Simulation summary

## ordered In0.5Al0.5P0.5As0.5 (Cm)
MVS results
calculated band gap: 2.06 eV

## Hf2SnS6 (P-3m1)
r2SCAN+D3(BJ) results
calculated band gap: 1.36 eV

## Hf2SnS5Se (P3m1)
HSE06+D3(BJ) results
calculated band gap: 1.27 eV

## LaZnCu4 (F-43m)
PBEsol results
calculated band gap: 0.00 eV

## Yb2BiTe (R-3m)
PBEsol+SOC results
remark: 4f levels left out
calculated band gap: 0.00 eV

## PbO2 (Pnnm), at 1.5 GPa
HISS results
calculated band gap: 1.23 eV
experiment: PbO2 (β, P42/mnm) at ambient pressure: optical gap 1.7 eV

## SrO2 (Cmcm), +2% biaxial strain in the (001) plane
DD-RSH-CAM results
calculated band gap: 7.15 eV

## Mg4Pt3AuAlGa (P1)
HSE06 results
calculated band gap: 0.00 eV

## NaLiRaSnSe4 (I-4), +1.2% uniaxial strain along [001]
r²SCAN results
calculated band gap: 2.40 eV

## Ca3Cd6BiSb2 (C2/m)
HSE06 results
calculated band gap: 0.00 eV

## Al4NAs2Sb (I-4)
M05-2X results
calculated band gap: 2.83 eV

## Pt2Si (I4/mmm), +2% uniaxial strain along [001], other dimensions held
r2SCAN+SOC results
calculated band gap: 0.00 eV

## ordered MgGe0.5Si0.5Sb2 (I-4)
LDA results
calculated band gap: 0.46 eV

## Mg3Cd3HfO8 (C2/m)
DD-RSH-CAM results
calculated band gap: 3.96 eV

## Nb2Ni3 (Immm), on the lattice of Nb2Pt3
PBEsol results
calculated band gap: 0.00 eV

## SiSn (R3m)
r²SCAN results
calculated band gap: 0.66 eV